Computed values

The As<sub>Te</sub> defect (site 6 of 6) in Mg<sub>3</sub>Cd<sub>5</sub>Se<sub>2</sub>Te<sub>6</sub> (space group Cm, monoclinic) (1 out of 18) was studied in DFT (LDA), where its calculated electronic gap between occupied and empty levels equals 0.000 eV.
Within MS2, Al4In4Sb5As3 (space group P3m1) is found to have a calculated electronic gap between occupied and empty levels of 0.000 eV.
The Se<sub>S</sub><sup>0</sup> defect in HgZnSSe (space group R3m, rhombohedral) (28-atom supercell) was studied in DFT-PBE, where its calculated electronic gap between occupied and empty levels equals 0.100 eV.
Within optB88-vdW, the Bi<sub>W</sub> defect in WMoS<sub>2</sub>Te<sub>2</sub> (space group P3m1, trigonal) (1 out of 4) is found to have a calculated electronic gap between occupied and empty levels of 0.000 eV.